Crystal  Space group  System  Functional  Remark  ΔHf [eV atom⁻¹]  experiment
In3Sn5  Pmmm  -  GGA-PBEsol  -  -0.01  -
tetragonal SrCaTi2O6  P4/mmm, #123  -  GGA-PBEsol  -  -3.25  -
tetragonal Al2GaSb2As  I4mm, #107  -  HSE  doubtful: it includes the strain energy of another functional's geometry  -0.02  -
Ti2Mo5  I4/mmm  -  HSE  -  -0.09  -
orthorhombic Na3NpO4  Fmmm, #69  -  GGA-PBEsol  -  -2.25  -
monoclinic MgGeS3  C2/c, #15  -  GGA-PBEsol  -  -0.76  -
trigonal Sr3N2  P-3m1, #164  -  PET-OMat-S (machine-learned potential)  -  -0.52  Sr3N2 (phase not stated): formation enthalpy -93.4 kcal/mol, or -0.81 eV/atom (298 K)
monoclinic LaAlO3  P21/m, #11  -  GGA-PBEsol  -  -3.29  La2Al2O6 (R-3c): formation enthalpy -3588 kJ/mol (298 K)
monoclinic ZnSiPSb  Cc, #9  -  GGA-PBEsol  -  -0.10  -
fluorite-type SnO2  Fm-3m  -  MS-B86bl  -  -1.29  SnO2 (P42/mnm): formation enthalpy -577.6 kJ/mol (298 K)
Sc3Au2Hg  P4/mmm  -  BEEF-vdW  -  -0.58  -
tetragonal ZrMn2Pd9  P4/mmm, #123  -  PET-OMat-S (machine-learned potential)  -  -0.45  -
Hf2S2SeTe  Cm  Cm order with 50% unlike pairs  r2SCAN+rVV10  -  -1.36  -
TaCoNi  Cmcm  -  SCAN+rVV10  -  -0.22  -
tetragonal NaBaAgHfS4  P-421m, #113  -  SCAN  doubtful: it includes the strain energy of another functional's geometry  -1.56  -
LiBiO2  P63/mmc  -  rSCAN  doubtful: it includes the strain energy of another functional's geometry  -1.34  -